With r²SCAN, we obtain for Cu2AuGe (space group P4/mmm) a net moment of 0.0 μB per atom.

With r²SCAN, we obtain for Ti₂Ba₂Te₅ (space group No. 6) (remark: the magnetic order is undecided) a net moment of 0.2 μB per atom.

With r2SCAN+rVV10, we obtain for SnIn₂O₄ (space group No. 139) a net moment of 0.0 μB per atom.

Calculations on Rb₁₀MnGa₃Al₆O₂₄H₄ (space group No. 1) with r2SCAN+rVV10 yield a net moment of 0.0 μB per atom.

Calculations on SnMgYLuO₆ (space group No. 4) with r²SCAN yield a net moment of 0.0 μB per atom.

Calculations on YAu2InSe5 (space group P1) with r2SCAN+rVV10 yield a net moment of 0.0 μB per atom.

With r²SCAN, we obtain for GaInCs₂O₄ (space group No. 82) a net moment of 0.0 μB per atom.

Calculations on W₂SnHfZn₂O₁₂ (space group No. 18) with r2SCANh yield a net moment of 0.0 μB per atom.

With r2SCAN+rVV10, we obtain for Ag₂Se (space group No. 129) a net moment of 0.0 μB per atom.

With r2SCAN+U+rVV10, we obtain for Mn(O₂)(OH)₂·2H₂O (space group No. 14) a net moment of 0.0 μB per atom.

Calculations on Hf6AlP2 (space group I4/mcm) with r2SCAN+rVV10 yield a net moment of 0.0 μB per atom.

With r²SCAN, we obtain for NbMnAuSnSi (space group Cm) (remark: the magnetic order is undecided) a net moment of 0.8 μB per atom.

Calculations on ScLiSi (space group No. 216) with r²SCAN yield a net moment of 0.0 μB per atom.

With r²SCAN, we obtain for Ru₂CaSe₅ (space group No. 7) a net moment of 0.0 μB per atom.

With HSE06, we obtain for Os₂MgO₆ (space group No. 34) a net moment of 0.0 μB per atom.

Calculations on MnReGe₂ (space group No. 12) with r²SCAN yield a net moment of 0.0 μB per atom.